DFT results

[r²SCAN] Zn5HgSeTe5 (Cm): unit-cell edge length a = 16.04 Å, lattice parameter b = 4.316 Å, lattice parameter c = 10.32 Å
[r²SCAN] FeVO4 (I-4m2), neutral Fe-on-V antisite, 24-atom cell: computed E_gap (HOMO-LUMO) = 0.672 eV
[r²SCAN] H3GaNF3 (C2), aluminum replacing gallium, 1-in-6 replacement (remark: doubtful: the cells may differ in a second way, such as a distortion that only some of them made, so their differences needn't come from the stated change): unit-cell edge length a = 5.332 Å, lattice parameter b = 9.880 Å, lattice parameter c = 5.321 Å, volumetric strain based on volume per atom = -2.481 %
[vdW-DF] TiTa2W2Mo4 intermetallic (C2/m), (100) surface plane, 12.8 Å thick layer: DOS within ~0.2 eV of EF = 0.779 states/eV per atom
[PBEsol] zirconium platinum nickel silicide Zr2PtNi3Si4 (P-4m2), neutral nickel vacancy (4-fold site), 40-site supercell: DOS within ~0.4 eV of EF = 0.409 states/eV per atom
[r²SCAN] V4Cr4Mo intermetallic (Cm): DOS within ~0.4 eV of EF = 0.745 states/eV per atom, formation energy referenced to the C2/m phases of V4Mo5 and V4Cr5 = 19.88 meV atom⁻¹
[SG4] zirconium niobium molybdenum nitride ZrNbMoN3 (P-3m1), neutral antisite molybdenum on the niobium sublattice, 48-site supercell: DOS within ~0.4 eV of EF = 0.408 states/eV per atom
[HISS] sodium barium nickel oxide NaBa2Ni3O6 (Fmmm) (remark: doubtful): computed maximum gap around the Fermi energy = 2.770 eV